First-principles data

With HSE06, we obtain for FrGaH₄ (P4₂/nmc) a computed minimum direct energy gap of 5.75 eV, a computed band gap including spin-orbit coupling of 5.70 eV and a computed smallest same-k valence-to-conduction gap with SOC of 5.72 eV. With HSE06, we obtain for K3Sm2AcSe6 (C2/m) (remark: 4f levels left out) a computed minimum direct energy gap of 3.21 eV, a computed band gap including spin-orbit coupling of 2.71 eV and a computed smallest same-k valence-to-conduction gap with SOC of 3.15 eV.